DFT results

Formula & Symmetry & System & Method & Phonon frequency at which cumulative κ_lat reaches 50% of the total [cm⁻¹] & Phonon frequency at which cumulative κ_lat reaches 90% of the total [cm⁻¹] \\
\hline
ZnMnF6 & P-31c, No. 163 & T = 600 K & r2SCAN+U & 59 & 213 \\